- a-InZnO (In:Zn = 1:3), Zn atom (with a share of the trapped electrons; neighbours O at 1.98, 2.06 and 2.07 Å; nearest metal Zn at 2.45 Å; 1.9 Å from the defect) at an O vacancy (charge 0; the missing O was bonded to 1 In and 3 Zn; nearest metals Zn at 1.8 Å, Zn at 1.9 Å, In at 2.2 Å, Zn at 2.8 Å and Zn at 3.4 Å): HSE06 ΔSCF on r²SCAN geometries (remark: not checked against measurements; a learned potential made the glass) EB(Zn 2p) − ⟨EB(Zn 2p, defect-free film)⟩ 0.20 eV